hexagonal Si3N4 (P63/m) (β-Si3N4-type phase, compressive loading in the [2-1-10] direction, remaining stresses relaxed to zero) was studied in r²SCAN, where its ε_trans along [0001] at ε_axial = −12% equals 2.2 %, its ε_trans along [0001] at ε_axial = −14% equals 2.8 % and its ε_trans along [0001] at ε_axial = −14.2% equals 2.8 %.
the aqueous cleavage of the Si-Sb bond of SiH2(OH)-SbH2 (a cluster model of antimony-doped silicon) by HF2⁻ (3 added explicit waters, c(etchant) = 1 mol/L, along the associative path) was studied in ωB97M-V/C-PCM//B3LYP-D4 (remark: this method missed its lab check), where its free energy of the pre-reaction complex with respect to the isolated reactants at 25 °C equals 21.3 kJ mol⁻¹, its Gibbs free energy at 25 °C of adduct intermediate Int1 referenced to the infinitely separated reactants equals 27.3 kJ mol⁻¹, its ΔG(IM2) relative to isolated reactants (bond cleaved, new group on central atom, T = 25 °C) equals 3.4 kJ mol⁻¹, its free energy of the third activated complex (H transfer) relative to the sum of the individual reactant free energies at 25 °C equals 20.2 kJ mol⁻¹ and its relative Gibbs energy of the post-reaction complex (25 °C, separated reactants as zero) equals -76.7 kJ mol⁻¹.
thermal ALD of RuAl on Al-terminated RuAl(100) from Ru(Me-amd)2(CO)2, then Al(CH3)3 (doses: 10 Pa for 2 s then 100 Pa for 10 s, with 5 s purges, Me-amd: N,N'-dimethylacetamidinate) was studied in a mean-field microkinetic model on r²SCAN+rVV10//rev-vdW-DF2 (worse than guessing on published processes) (remark: this model missed its lab check; depends on steps whose barriers are unknown; growth from the precursor alone may be false; the precursor already loosens a ligand as it lands; the model has no sink for the precursor's carbon, so any that stays limits growth; no growth of RuAl, with solid AlN favoured; that may be false, as this functional puts deposition too far uphill; the co-reactant alone keeps depositing its own metal), where its net growth per cycle (GPC) of Al at 300 °C equals 0.76 atoms/nm² and its net growth per cycle (GPC) of Ru at 300 °C equals 0.00 atoms/nm².
CF2CO* → CF2* + CO* on Ir(211) was studied in harmonic transition-state theory on rev-vdW-DF2 (remark: this method missed its lab check on barriers), where its log10 of the forward rate constant in s⁻¹ at 200 °C equals 13.0, its log10 of the forward rate constant in s⁻¹ at 300 °C equals 13.1, its log10 of the forward rate constant in s⁻¹ at 400 °C equals 13.1, its log10 of the reverse reaction rate per site in s⁻¹ at unit coverages and 300 °C equals -3.9 and its log10 of the reaction probability per gas-surface collision at 300 °C equals 0.0.